Calculated properties

Formula	System	Functional	Remark	Result
nitrogen on the oxygen site near the interface of a-Al₂O₃ on a-InGa₃Zn₂O₈	distance from interface 1 into the amorphous InGa₃Zn₂O₈: 6.3 Å	HISS	one site in one model; a metastable level in HSE06; the glass itself may hold the carrier; includes a wider rearrangement of the stack; its depth differs with its charge; the same calculation in HSE06 missed its lab check	+2/+1 CTL referenced to the VBM of amorphous InGa₃Zn₂O₈ 2.82 eV
nitrogen on the oxygen site near the interface of a-HfO₂ on a-InGa₃Zn₂O₈	distance from interface 1 into the amorphous InGa₃Zn₂O₈: 0.6 Å	HISS	one site in one model; the glass itself may hold the carrier; includes a wider rearrangement of the stack; the same calculation in HSE06 missed its lab check	+3/+2 CTL referenced to the VBM of amorphous InGa₃Zn₂O₈ 2.92 eV; +2/+1 CTL referenced to the VBM of amorphous InGa₃Zn₂O₈ 3.36 eV; +1/-1 CTL referenced to the VBM of amorphous InGa₃Zn₂O₈ 3.29 eV